{"formula": "I5 K2 Mn1", "sg": "I4mm", "xc": "PBEsol+DMFT", "maximum dynamically screened moment of a d shell in the paramagnetic state [Bohr magnetons]": 4.358, "maximum equal-time d-shell moment [Bohr magnetons]": 4.435}